Computed values

r2SCAN with HSE06 band edges run on Zn4SeS3 [P-43m], tin atom occupying a selenium lattice site, ordered phase of the alloy, optimal growth conditions for incorporation, chemical potentials of 0 eV (Sn) and -1.7 eV (Se) relative to their elemental references (remark: not checked against measurements) finished: formation energy in the +2 charge state with the Fermi level at the valence band maximum = 0.97 eV, formation energy in the +1 charge state with the Fermi level at the valence band maximum = 1.42 eV, formation energy in the 0 charge state with the Fermi level at the valence band maximum = 2.85 eV, formation energy in the -1 charge state with the Fermi level at the valence band maximum = 4.91 eV, formation energy in the -2 charge state with the Fermi level at the valence band maximum = 7.63 eV, ΔHf (EF = E_VBM + Eg/2) = 2.85 eV
r2SCAN+rVV10 run on AlN(10-10) with 1 ML NH2 atop surface Al and 1 ML H atop surface N (one per site), band of the rock of NH2 bonded to Al and Hf (mixed with the antisymmetric Al-N stretch of NH bonded to three Al; one mode per cell) at the reacting site after the step N-H* + N-Hf(NH2)3* → (N)2Hf(NH2)2* + NH3 (earlier: HfCl4 binds at N-H and loses Cl as HCl, then NH3 replaces the grafted group's Cl with NH2, releasing HCl (three times)), cell covering 0.9 square nanometres (remark: the product may have lower forms) finished: portion of the band attributable to the stated motion = 29 %
HSE06 hybrid DFT run on tetragonal STO, iridium atom occupying a titanium lattice site, charge +2, spin 3/2, about C1 symmetry, nucleus: O with 1 Ir at 1.89 Å, 1 Ti at 2.13 Å and 2 Sr at 2.72 to 2.76 Å, 1.89 Å from the atom with the most spin (remark: some of the distortion may be the host's own) finished: a_iso(¹⁷O) = -5.89 MHz, anisotropic ¹⁷O hyperfine coupling constant b (A∥ = a + 2b) = 6.69 MHz, nuclear quadrupole coupling constant of ¹⁷O = -5.15 MHz, electric field gradient asymmetry parameter = 0.05, atomic spin population (Voronoi partitioning) = 0.233 electrons, site-projected net spin of s character (PAW sphere) = 0.004 electrons
optB88-vdW//rev-vdW-DF2 run on cleavage of Si2Cl6* into SiCl2SiCl3* + Cl* on a CoSi2(111) slab terminated by Si and pre-covered by 5.4 CH2CHCH2 per nm², 1.12 nm² of surface per periodic cell (remark: the same calculation in rev-vdW-DF2 missed its lab check on clean surfaces' barriers; the surface itself rearranges; the barrier may be too high, as the path starts above the reactants' lowest state; the layer rearranges into a higher form than its reference, and a lower one may exist; the barrier may be too low, as DFT didn't follow the whole path) finished: reaction barrier measured from the adsorbed reactant = 1.25 eV
rev-vdW-DF2 run on solid Zr(C11H19O2)4 (C11H19O2 has SMILES CC(C)C(=O)C=C([O-])CC(C)(C)C), molecular crystal, space group C2/c, 2 formula units per primitive cell, hypothetical packing copied from the Hf analogue (remark: this method missed its lab check on differences between like compounds; melting and decomposition are ignored; this method overstates metal-organics' vapor pressures, on average over tenfold; a very soft mode may overstate the entropy and pressure; this functional's sublimation energies depend on the pseudopotentials) finished: decimal logarithm of the saturated vapour pressure in Pa at 25 °C = -13.1, decimal logarithm of the saturated vapour pressure in Pa at 200 °C = -0.1, decimal logarithm of the saturated vapour pressure in Pa at 250 °C = 2.0, decimal logarithm of the saturated vapour pressure in Pa at 300 °C = 3.7, temperature at which the vapour pressure of the solid reaches 1 Torr = 528 K
harmonic transition-state theory on RPBE//rev-vdW-DF2 run on CH3OH* → CH3O* + H* on Mo(321) precovered with 3.6 N(CH3)2/nm², 1.11 nm² of surface per periodic cell (remark: the reactant is unbound in this method, so this means little) finished: log10 k_fwd (s⁻¹) at 200 °C = 10.9, log10 k_fwd (s⁻¹) at 300 °C = 11.2, log10 k_fwd (s⁻¹) at 400 °C = 11.5
a mean-field microkinetic model on optB88-vdW//rev-vdW-DF2 (worse than guessing on published processes) run on MoO2Br2/SiHCl3/H2 thermal ALD of MoSi2 on Mo/Si-terminated tetragonal MoSi2(110), doses: 10 Pa for 2 s then 100 Pa for 10 s then 100 Pa for 10 s, with 5 s purges (remark: this model missed its lab check; some by-products' volatility is assumed; self-limited growth, with solid SiO2 favoured) finished: net Mo atom uptake per ALD cycle at 300 °C = 1.6 atoms/nm², net Si atom uptake per ALD cycle at 300 °C = 3.3 atoms/nm²
r2SCAN meta-GGA run on Ni2Si (dinickel silicide) [Pnma], B bound to the Ni vacancy, energetically preferred Ni site, 8 Ni in the coordination shell of B, a single Si transferred to the Ni sublattice from its normal position finished: partial charge on boron from Bader analysis = -0.15 e, QTAIM atomic basin volume of B = 7.8 Å3
r2SCAN+rVV10 run on free-standing Hf0.5Zr0.5O2 slab (parent phase: polar orthorhombic Pca21, orientation: (100), cation layers: 6), polar c axis, alternate Hf and Zr layers, 1 × 2 in-plane cell, bare surfaces, 1 Ca-for-Hf substitution and 1 O vacancy per 51 Å² cell, dopants in the outermost cation plane at the face that had the lower vacuum level before doping (remark: this method missed its lab check; the doped film is only metastable with the dopants in the middle; includes a rearrangement of a face with the dopants in the middle) finished: E_seg of Ca from mid-film, negative = favorable = -1.489 eV per Ca
LAK on r2SCAN geometries run on In-Ga-Zn oxide (amorphous, 1:1:4 metal atomic ratio), nearest metal to an H on metal at an O vacancy holding one H (charge +1) (remark: such values missed their lab check; a learned potential made the glass; some sites include a lasting rearrangement of the glass) finished: greatest absolute value of e²qQ/h (C_Q) for ⁷¹Ga among 8 such sites occupied by gallium = 31.1 MHz, 1σ scatter in the magnitude of C_Q(⁷¹Ga) over 8 sites occupied by Ga = 9.5 MHz
PBEsol at r2SCAN's lattice run on cubic scandia [Ia-3], scandium vacancy defect paired with hydrogen in an interstitial position, charge state -2, C1 symmetry finished: length of the defect's H-O bond = 1.003 Å, H...O separation between the hydrogen of the defect and the closest acceptor it points towards = 1.859 Å
DD-PBE0 on HSE06 geometries run on zinc-blende indium phosphide [F-43m], gallium atom occupying a phosphorus lattice site, charge 0, spin 1, about C3v symmetry, nucleus: In with 4 P at 2.55 to 2.56 Å, 6.55 Å from the atom with the most spin, mean of 3 alike (remark: the ground state is unsure; the isotropic part lacks core polarization) finished: ¹¹⁵In isotropic hyperfine constant = 11.9 MHz, ¹¹⁵In dipolar hyperfine coupling T (A∥ = A_iso + 2T) = 2.17 MHz